| formula | space group | theory | formation energy [eV per atom] |
|---|---|---|---|
| Hf3Se4Te2 | P3m1 | optB88-vdW | -1.23 |